r²SCAN run on InGaZnO4:Sn (R3m) at a doping concentration of 7.7×10²⁰ cm⁻³ (6.25% of Ga replaced), crystal with Ga and Zn in separate layers, periodic array of neutral dopants, at the undoped r2SCAN lattice, no spin-orbit coupling (remark: not checked against measurements) finished: Fermi level position with respect to the conduction band edge (E_F − E_c) = 0.980 eV
LAK on r²SCAN geometries run on InGaZnO4 (R3m) with Sb on 6.25% of the Zn sites (7.7×10²⁰ cm⁻³), crystal with Ga and Zn in separate layers, periodic array of neutral dopants, at the undoped r2SCAN lattice, site symmetry m, no spin-orbit coupling (remark: not checked against measurements; the Fermi level is uncertain) finished: Fermi level position with respect to the conduction band edge (E_F − E_c) = 0.686 eV